{"formula": "Rh3Cu3Sn2", "sg": "R-3m", "xc": "DFT (PBE)", "mean atomic volume [Å^3/atom]": 15}
{"formula": "ordered Ta0.5Nb0.5N", "sg": "P-6", "case": "ε_biax = -2.4% in the (0001) plane", "xc": "DFT (PBE)", "DOS within ~0.4 eV of E_F [states/eV per atom]": 0.139, "average of the two in-plane principal stresses (tension taken as positive) [GPa]": -15.73}
{"formula": "YNdO3", "sg": "P3m1", "case": "at 8 GPa", "xc": "PET-OMat-S (machine-learned potential)", "mean atomic volume [Å^3/atom]": 14}
{"formula": "Rb2PbSnF6", "sg": "P4/mmm", "xc": "DFT (PBEsol)", "mean atomic volume [Å^3/atom]": 21}